Simulation summary

antiperovskite La3InO (Pm-3m), at 1.5 GPa by DFT-PBEsol -> cell volume per atom 24.7 Å³ per atom
Al3NP2 (P3m1), -3% biaxial strain in the (0001) plane by DFT-PBEsol (remark: without LO-TO splitting) -> ω_max(Γ) 665 1/cm